| compound | space group | case | functional | remark | result |
|---|---|---|---|---|---|
| α-quartz SiO2 | P3221 | magnesium atom occupying a silicon lattice site next to a phosphorus atom occupying a silicon lattice site (Mg_{Si}–P_{Si}), charge -1, atom: Mg with 4 O at 1.86 to 1.97 Å, part of the defect | r2SCAN | - | ground-state q_Bader(Mg) 1.67 e |
| Ru on Co(0001)-supported pseudomorphic bilayer Ni (one adatom) | - | - | transition-state theory on r2SCAN+rVV10 with RPBE's prefactor | not checked against measurements; the added element's arrangement is assumed | surface-diffusion hop rate per path, lowest-barrier direction, 25 °C 9e+10 s⁻¹ |
| O guest atom in an interstitial hole of the asymmetric 86° (8 -9 1 5)/(4 -3 -1 -15) grain boundary of A3 (hcp) Ru | - | number 11 of 143 candidate sites, most stable first, ranked by a machine-learned force field, solute areal density 0.97 nm⁻² | PBEsol | not checked against measurements | solute energy relative to that at its most favourable site in bulk Ru (negative values indicate a segregation tendency) -1.93 eV |
| H at an interstitial site in amorphous In-Ga oxide (In:Ga = 3:1 at. ratio) | - | - | HSE06 (relaxed in HSE06) | a learned potential made the glass; not checked against measurements; in r2SCAN it would probably ionise first at some sites | standard deviation over sites of the lowest single-hop migration barrier for H moving between metal atoms, charge state -1 0.33 eV |